Computed values

ordered Ga0.25Al0.75As(11-20) (space group P-3m1, no. 164), 7.5 Å film | PBE (remark: doubtful: it includes the strain energy of another functional's geometry) | surface energy σ: 0.26 J/m2
Y2Sc3N5(100) (space group C2/m, no. 12), 14.3 Å film | PET-MAD-S 1.6 (machine-learned potential) | surface energy σ: 3.16 J/m2
WSTe (space group P3m1, no. 156), neutral V_{W} (site 1 of 4), 36-atom cell | PBE | N(E) within ~0.4 eV of EF: 0.233 states/eV per atom
Cu (space group Fm-3m, no. 225), Ni_{Cu}, 1 in 27 | PBEsol | unit-cell parameter a: 3.563 Å | doped-site bond distance d_avg, averaged over the 12 nearest neighbours: 2.511 Å | atomic volume change ΔΩ/Ω0: -0.412 %